Si: silicon with 3 Si removed, in charge state −1, structure 8b6628 was studied in PBEsol, where its energy change from the start equals 0.00 eV. HfO2: the (−111) surface of monoclinic HfO2 with 1 C, 1 O and 2 H added, structure 137b64 was studied in PBEsol, where its energy change from the start equals -1.41 eV. GaN: GaN with 1 Si added and 2 Ga removed, in charge state −2, structure ce1e17 was studied in PBEsol, where its energy change from the start equals -0.53 eV.